Compound; Symmetry; Method; Magnetic moment [μ_B/atom]
Pt2CdH2; I4/mmm; r²SCAN; 0.00